Hf3Nb3TiC7 (Cm), neutral interstitial C, 42-site supercell by r2SCAN-L => density of states within about 0.4 eV of the Fermi level 0.260 states/eV per atom
NaZn2GaO4 (I-42m) by MACE-MPA-0+D3(BJ) (machine-learned potential) => shear modulus (Hill average) 31.12 GPa, Young's modulus (Hill average) 85.02 GPa, elastic constant C11 140.4 GPa, elastic constant C12 92.21 GPa, elastic constant C13 96.48 GPa, elastic constant C33 110.0 GPa
CdZn2Se2Te (P3m1) by DFT-r2SCAN => volume 26.6 Å³/atom
GaAl2BN4 (I-4) by DFT-PBEsol => hole mass (harmonic mean over directions) 0.615 m_e, shear modulus (Hill average) 143.7 GPa, Young's modulus (Hill average) 356.7 GPa, elastic constant C11 356.6 GPa, elastic constant C12 161.3 GPa